{"formula": "AlB2-type HfB2", "sg": "P6/mmm", "case": "neutral Hf vacancy, 24-atom cell, B-rich", "xc": "SevenNet-l3i5 (machine-learned potential)", "formation enthalpy [eV]": 1.11}
{"formula": "TaW2MoS8", "sg": "P3m1", "case": "neutral Ta interstitial, 36-atom cell, from the pure elements", "xc": "optB88-vdW", "remark": "doubtful: it includes the strain energy of another functional's geometry", "formation enthalpy [eV]": 2.75}
{"formula": "NbSe2", "sg": "P63/mmc", "case": "neutral Se vacancy (site 1 of 2), 36-atom cell, Nb-rich", "xc": "MACE-MPA-0 (machine-learned potential)", "remark": "doubtful: it includes the strain energy of another functional's geometry", "formation enthalpy [eV]": 0.83}
{"formula": "boron nitride", "sg": "Fmm2", "case": "neutral boron vacancy, 24-atom simulation cell, N-rich chemical potentials", "xc": "rev-vdW-DF2", "formation enthalpy [eV]": 7.26}